At the MACE-MPA-0 (machine-learned potential) level, PtCu6Zn (P4/mmm) shows a bulk modulus B of 139 GPa.